Computed values

Ni₂AsPO₈ (space group Imm2)
functional: r2SCAN
remark: doubtful: the cell and its end members may not have kept one structure
mixing energy relative to NiAsO₄ and NiPO₄ in the I41md structure: 5.470 meV/atom